triclinic CuInPbTe3Se [P1], on the lattice of CuInSnTe3Se by SCAN+rVV10 => density of states within about 0.2 eV of the Fermi level 0.186 states/eV per atom
tetragonal YRu2GeAs [I4mm] by HSE03 => density of states within about 0.2 eV of the Fermi level 0.297 states/eV per atom, shear modulus (Hill average) 84.90 GPa, Young's modulus (Hill average) 215.5 GPa, elastic constant C11 281.0 GPa, elastic constant C12 107.6 GPa, elastic constant C13 94.11 GPa
Pt2Mo-type MoNi2 [Immm], -3% biaxial strain in the (001) plane by DFT-PBEsol => density of states within about 0.2 eV of the Fermi level 0.657 states/eV per atom, mean Fermi velocity 3.898 10⁵ m/s, energy relative to the unstrained cell 32.06 meV/atom, mean in-plane stress, positive in tension -14.63 GPa
rhombohedral Mo2PdTe3Se3 [R3] by DFT-HSE06 => density of states within about 0.2 eV of the Fermi level 0.256 states/eV per atom, spin polarisation near the Fermi level 96.11 %, largest spin moment on one atom 2.093 μB
Ca4La2AlInO2 [I4/mmm] by DFT-HSE06 => density of states within about 0.2 eV of the Fermi level 0.130 states/eV per atom
orthorhombic Ti2CSi [Imm2] by HSE03 (remark: doubtful: the cells may differ in a second way, such as a distortion that only some of them made, so their differences needn't come from the stated change) => density of states within about 0.2 eV of the Fermi level 0.604 states/eV per atom, mean Fermi velocity 2.594 10⁵ m/s
hexagonal KTlSi [P-6m2] by DFT (LDA) => density of states within about 0.2 eV of the Fermi level 0.124 states/eV per atom
anti-ThCr2Si2-type Er2BiO2 [I4/mmm] by DFT-r2SCAN => density of states within about 0.2 eV of the Fermi level 2.020 states/eV per atom, spin polarisation near the Fermi level -94.58 %, largest spin moment on one atom 2.782 μB
tetragonal HfRuTiSi2 [I-4m2] by DFT (LDA) => density of states within about 0.2 eV of the Fermi level 0.555 states/eV per atom
hexagonal Sc2N [P6_3mc] by DFT-r2SCAN => density of states within about 0.2 eV of the Fermi level 0.704 states/eV per atom, Drude plasma energy (mean over directions) 2.942 eV, Drude plasma energy (in the basal plane) 3.173 eV, Drude plasma energy (along c) 2.414 eV, resistivity times mean free path, ρλ (mean over directions) 16.36 10⁻¹⁶ Ω m², resistivity times mean free path, ρλ (in the basal plane) 14.93 10⁻¹⁶ Ω m²
B19 NbPt by DFT-r2SCAN => density of states within about 0.2 eV of the Fermi level 0.822 states/eV per atom, mean Fermi velocity 4.321 10⁵ m/s, Drude plasma energy (mean over directions) 5.784 eV, resistivity times mean free path, ρλ (mean over directions) 8.627 10⁻¹⁶ Ω m²
rhombohedral AuGeP [R3m] by WC => density of states within about 0.2 eV of the Fermi level 0.379 states/eV per atom, mean Fermi velocity 9.619 10⁵ m/s
orthorhombic Sr2Mg2HfScPt4 [C222] by HISS+SOC => density of states within about 0.2 eV of the Fermi level 0.387 states/eV per atom
orthorhombic MoAl [Pmma] by DFT-PBEsol => density of states within about 0.2 eV of the Fermi level 0.578 states/eV per atom, mean Fermi velocity 5.045 10⁵ m/s
monoclinic ordered CaGa1.5Al0.5 [Cm] by DFT (LDA) => density of states within about 0.2 eV of the Fermi level 0.339 states/eV per atom
L12 VRh3, -1.5% uniaxial strain along [111] by DFT-PBEsol => density of states within about 0.2 eV of the Fermi level 0.580 states/eV per atom, mean Fermi velocity 4.945 10⁵ m/s, energy relative to the unstrained cell 5.031 meV/atom, uniaxial stress, positive in tension -8.204 GPa
cubic ordered InAs0.25P0.75 [Pm-3m], -2% uniaxial strain along [110] by OFR2 => density of states within about 0.2 eV of the Fermi level 0.561 states/eV per atom, energy relative to the unstrained cell 2.157 meV/atom, uniaxial stress, positive in tension -1.839 GPa
tetragonal VTa2W3 [P4/mmm], on the lattice of TiTa2W3 by DFT-r2SCAN => density of states within about 0.2 eV of the Fermi level 0.824 states/eV per atom, Drude plasma energy (mean over directions) 7.171 eV, Drude plasma energy (in the basal plane) 7.442 eV, Drude plasma energy (along c) 6.595 eV, resistivity times mean free path, ρλ (mean over directions) 6.681 10⁻¹⁶ Ω m², resistivity times mean free path, ρλ (in the basal plane) 6.162 10⁻¹⁶ Ω m²
SrZn2GeP [I4mm] by DFT-PBEsol => density of states within about 0.2 eV of the Fermi level 0.214 states/eV per atom, shear modulus (Hill average) 23.13 GPa, Young's modulus (Hill average) 61.20 GPa, elastic constant C11 111.9 GPa, elastic constant C12 30.95 GPa, elastic constant C13 44.43 GPa
orthorhombic ZnYGaSn [Pmmm] by DFT-PBEsol => density of states within about 0.2 eV of the Fermi level 0.441 states/eV per atom, shear modulus (Hill average) 37.81 GPa, Young's modulus (Hill average) 96.66 GPa, Drude plasma energy (mean over directions) 6.547 eV, resistivity times mean free path, ρλ (mean over directions) 10.71 10⁻¹⁶ Ω m², Poisson's ratio (Hill average) 0.278
rhombohedral Ag4CdN2 [R-3m] by DFT-PBEsol => density of states within about 0.2 eV of the Fermi level 0.322 states/eV per atom
TiMoS4 [R3m], -0.8% uniaxial strain along [1-100] by r2SCAN+D3(BJ) => density of states within about 0.2 eV of the Fermi level 0.272 states/eV per atom, energy relative to the unstrained cell 0.619 meV/atom, uniaxial stress, positive in tension -1.401 GPa
tetragonal SrHfPd2 [P4/mmm] by optB86b-vdW => density of states within about 0.2 eV of the Fermi level 0.600 states/eV per atom, mean Fermi velocity 4.425 10⁵ m/s
cubic TaNbMoRh [F-43m] by DFT-PBEsol => density of states within about 0.2 eV of the Fermi level 0.970 states/eV per atom, mean Fermi velocity 3.516 10⁵ m/s, shear modulus (Hill average) 91.79 GPa, Young's modulus (Hill average) 244.7 GPa, elastic constant C11 368.0 GPa, elastic constant C12 182.3 GPa
LaSiAl3 [I4mm] by DFT (LDA) => density of states within about 0.2 eV of the Fermi level 0.393 states/eV per atom
trigonal Sc2HfPt2 [P-3m1] by DFT-PBEsol => density of states within about 0.2 eV of the Fermi level 0.598 states/eV per atom, shear modulus (Hill average) 48.19 GPa, Young's modulus (Hill average) 129.0 GPa, elastic constant C11 202.9 GPa, elastic constant C12 106.0 GPa, elastic constant C13 101.9 GPa
tetragonal In4BiSb3 [I4mm], at 0.5 GPa by r2SCAN-L => density of states within about 0.2 eV of the Fermi level 0.315 states/eV per atom